DFT results

Calculations on ordered Ti2HfIr2CoAl1.5Ga0.5 (Fmm2, orthorhombic) with DFT-r2SCAN yield a formation energy of -0.7 eV per atom.
Calculations on a neutral N vacancy (next to 6 Sc) in YSc2N3 (P-3m1) (24-atom cell, from the pure elements) with DFT-r2SCAN yield a formation energy of 4.0 eV.
With r2SCAN+D3(BJ), we obtain for the (100) surface of Hf5C4N (C2/m) (9.4 Å film) a work function of 4.1 eV.
With r2SCAN+D3(BJ)-ATM, we obtain for hafnium at the zirconium position (next to 1 B and 5 N) in Zr5BN4 (I4/m, tetragonal) (1 in 15) a density of states within about 0.4 eV of the Fermi level of 0.264 states/eV per atom.